Simulation summary

At the vdW-DF2 level, the C2H2 adsorption complex on clean Cu(111) (not dissociated, surface concentration 1.14E14 cm-2) shows a shortest bond from adsorbate C to surface Cu of 2.08 Å.